{"compound": "fluorosilicate glass (SiOF) with 7% F (modelled as Si36F8O68)", "system": "reaction Si-O + H2S → Si-SH + H-O of one molecule with one Si-O bond, at one 1.62 Å bond picked for a low transition state, with the attacked Si bonded to 1 F and 3 O, and the leaving O to 2 Si at an angle of 122° to the bond", "method": "r²SCAN on r²SCAN+rVV10 geometries", "remark": "the same calculation in r2SCAN+rVV10 missed its lab check on reaction energies; the glass is a bond-switching model", "ΔE_rxn (vs. free molecule + empty glass, negative = favourable) [eV]": 0.97}
{"compound": "organosilicate glass (SiCOH) with one methyl group to each Si (modelled as Si22C22O33H66)", "system": "reaction Si-O + H2S → Si-SH + H-O of one molecule with one Si-O bond, at one 1.65 Å bond picked for a low product, with the attacked Si bonded to 3 O and 1 C, and the leaving O to 2 Si at an angle of 128° to the bond", "method": "PBE0-D3(BJ) on r²SCAN+rVV10 geometries", "remark": "the same calculation in r2SCAN+rVV10 missed its lab check on reaction energies; the glass is a bond-switching model", "ΔE_rxn (vs. free molecule + empty glass, negative = favourable) [eV]": -0.02}
{"compound": "reaction AlH(N(CH3)2)2* → AlH(N(CH3)2)* + N(CH3)2* on Al-terminated NiAl(100)", "method": "RPBE//rev-vdW-DF2", "remark": "this method puts whole depositions too far uphill", "reaction energy relative to isolated adsorbed species, without coadsorbate interactions [eV]": 0.00}
{"compound": "the reaction Al(N(CH3)2)3Cl* → Al(N(CH3)2)2Cl* + N(CH3)2* on Al/Cu-terminated η2-CuAl(001) (axes b < c < a)", "method": "r²SCAN+rVV10//rev-vdW-DF2", "remark": "this method puts whole depositions too far uphill", "reaction energy relative to isolated adsorbed species, without coadsorbate interactions [eV]": 0.05}
{"compound": "*CHCHN decomposition to *HCN + *CH over the Ni/Si-terminated (010) facet of NiSi (lattice constants b < a < c)", "method": "r²SCAN+rVV10//rev-vdW-DF2", "remark": "not checked against measurements", "reaction energy relative to isolated adsorbed species, without coadsorbate interactions [eV]": 0.13}
{"compound": "OH-covered a-SiO2 with 4.1 OH sites per nm²", "system": "reaction O-H* + O-Ga(NMe2)2* → (O)2Ga(NMe2)* + HNMe2 (later ligand exchange; following O-H* + Ga(NMe2)3 → O-Ga(NMe2)2* + HNMe2; the grafted Ga is bonded to one O and one OH of the surface), 1.45 nm² cell", "method": "RPBE//r²SCAN+rVV10", "remark": "not checked against measurements; one patch of a glass that a learned potential made; the starting surface has a lower form", "reaction energy to the separated products [eV]": 1.50, "ΔE_r (to separated products, best site found) [eV]": -0.11, "energy of reaction to the adsorbed products, without desorption [eV]": -0.06, "energy required to desorb the gaseous product [eV]": 1.56}
{"compound": "surface step cod* → cyclo[CCH2CH2CHCHCH2CH2CH]* + H* on Ir(100)", "system": "cod: 1,5-cyclooctadiene", "method": "rev-vdW-DF2", "remark": "not checked against measurements", "reaction energy relative to isolated adsorbed species, without coadsorbate interactions [eV]": -0.25}
{"compound": "the reaction SiI3OCH(CH3)2* → SiI2OCH(CH3)2* + I* on Si/Ti-terminated Ti5Si3(0001)", "method": "RPBE//rev-vdW-DF2", "remark": "not checked against measurements; the program warned about an electronic state; an adsorbate has partly split", "reaction energy relative to isolated adsorbed species, without coadsorbate interactions [eV]": -2.24}
{"compound": "surface reaction CH3CH(ads) + O(ads) → CH3C(ads) + OH(ads) on Rh(100)", "method": "optB88-vdW//rev-vdW-DF2", "remark": "not checked against measurements", "reaction energy relative to isolated adsorbed species, without coadsorbate interactions [eV]": -0.84}
{"compound": "bare Ge(111), with adatoms and rest atoms (2×2)", "system": "etch step F2(g) → 2 F (each on 1 Ge) (F2 breaking its F-F bond), 1.66 nm² cell", "method": "rev-vdW-DF2//r²SCAN+rVV10", "remark": "not checked against measurements", "energy of reaction (infinitely separated reactants to product) [eV]": -6.71}
{"compound": "CH3CH2CH2C* → CH3CH2CHC* + H* on the Si/Ti-terminated C54-TiSi2(131) surface (lattice parameters a < b < c)", "method": "RPBE//rev-vdW-DF2", "remark": "not checked against measurements", "reaction energy relative to isolated adsorbed species, without coadsorbate interactions [eV]": 0.21}
{"compound": "amorphous SiC:H with a hydrogen content of 42 at.% (simulation cell Si40C44H60)", "system": "reaction Si-H + CH3OH → Si-OCH3 + H2 of one molecule with one Si-H bond, at one 1.48 Å bond picked as typical, with the attacked Si bonded to 1 H and 3 C, and the leaving H to 1 Si", "method": "PBE0-D3(BJ) on r²SCAN+rVV10 geometries", "remark": "the same calculation in r2SCAN+rVV10 missed its lab check on reaction energies; the glass is a bond-switching model", "energy of reaction (referenced to the free gas and pristine glass, with the byproduct desorbed to the gas phase, negative when favorable) [eV]": 0.13}
{"compound": "reaction Mo((CH3)3CNH)((CH3)3CN)N* → Mo((CH3)3CN)N* + (CH3)3CNH* on Mo/N-terminated β-Mo2N(001)", "method": "RPBE//rev-vdW-DF2", "remark": "this method puts whole depositions too far uphill; the program warned about an electronic state", "reaction energy relative to isolated adsorbed species, without coadsorbate interactions [eV]": 0.75}
{"compound": "cleavage of adsorbed diethylaluminum cyclopentadienyl into Al(C2H5)(Cp)* and C2H5* on the Al/Ru-terminated (110) surface of RuAl", "method": "RPBE//rev-vdW-DF2", "remark": "this method puts whole depositions too far uphill; an adsorbate's ring lies on the surface, and has nearly left its metal", "reaction energy relative to isolated adsorbed species, without coadsorbate interactions [eV]": -0.36}
{"compound": "amorphous InGaZnO4 with 6.9×10¹⁴ OH/cm²", "system": "reaction O-SiH2Cl* + H2O → O-SiH2(OH)* + HCl (co-reactant's ligand exchange; following O-H* + SiH2Cl2 → O-SiH2Cl* + HCl; the grafted Si is bonded to one O of the surface), 1.16 nm² cell", "method": "RPBE//r²SCAN+rVV10", "remark": "not checked against measurements; one patch of a glass that a learned potential made; other bonds change too", "energy change on going from the separated reactants to the separated products [eV]": -0.07, "E(adsorbed products) − E(separated reactants), before desorption [eV]": 0.76, "ΔE_des of the gaseous product [eV]": -0.83}
{"compound": "carbon-depositing step CCCCC* → CCCC* + C* on mixed aluminum/cobalt-terminated CoAl(110)", "method": "rev-vdW-DF2", "remark": "not checked against measurements", "reaction energy relative to isolated adsorbed species, without coadsorbate interactions [eV]": -0.36}
{"compound": "amorphous CaMgSi2O6", "system": "reaction Mg-O + HF → Mg-F + H-O of one molecule with one Mg-O bond, at one 1.91 Å bond picked for a low product, with the attacked Mg bonded to 5 O, and the leaving O to 1 Si, 1 Mg and 1 Ca at angles of 98° and 123° to the bond", "method": "r²SCAN on r²SCAN+rVV10 geometries", "remark": "the same calculation in r2SCAN+rVV10 missed its lab check on reaction energies; a learned potential made the glass; other bonds change too; the search is unsure in glasses with a metal; the molecule falls apart with no barrier; the attacked bond doesn't fully break", "ΔE_rxn (vs. free molecule + empty glass, negative = favourable) [eV]": -1.71}